Simulation summary

[r2SCAN meta-GGA] AuCaSb (P6₃/mmc): net Bader charge of gold = -0.93 e
[r2SCAN meta-GGA] CaAuBi (F-43m): net Bader charge of gold = -1.09 e
[r2SCAN meta-GGA] AuBaBiCa (P4/nmm): net Bader charge of gold = -1.15 e
[r2SCAN meta-GGA] full-Heusler AuBa₂Sb: net Bader charge of gold = -1.00 e